Computed values

According to r²SCAN, Cs2CoS2F (P-3m1, #164) has a volume of 22.1 Å³/atom. At the GGA-PBEsol level, Na5HCl4 (I4/mmm, #139) shows a bulk modulus of 25 GPa. According to vdW-DF-cx, tungsten hemiboride (W2B) (I4/mcm, #140) has a density of states within about 0.4 eV of the Fermi level of 0.551 states/eV per atom. At the GGA-PBEsol level, In2Al3P3As2 (Imm2) shows a bulk modulus of 73 GPa. At the r2SCAN+SOC level, neutral antisite titanium on the palladium sublattice (TiPd) in TiPdCuIn (F-43m, #216) (calculated in a cell of 32 atoms) shows a density of states within about 0.4 eV of the Fermi level of 0.659 states/eV per atom. According to GGA-PBEsol, a freestanding sheet of In4S5Br (pair in the far arrangement) (remark: doubtful: the reference from which the result counts may be unsound) has an interaction energy of the pair (negative for attraction) of 0.099 eV. According to HSE12s+SOC, InTeS (Cmcm, #63) has a theoretical band gap of 0.00 eV. At the r2SCAN+rVV10 level, lead replacing magnesium (PbMg) (site 5 of 7) in Mg14ZrAl (Amm2, #38) (1-in-28 replacement) shows a substitution energy of -0.20 eV.